DFT results

crystal & space group & theory & result \\
\hline
Sn4PSe3 & P2/c & r²SCAN+rVV10 & mean Bader basin volume V_Bader of Sn 22.4 Å^3; mean Bader basin volume V_Bader of P 25.4 Å^3; mean Bader basin volume V_Bader of Se 28.8 Å^3 \\
Hf6Rh7Al16 & Fm-3m, #225 & r2SCAN & average Bader charge of Hf 1.21 e; average Bader charge of Rh -4.17 e; average Bader charge of Al 1.37 e \\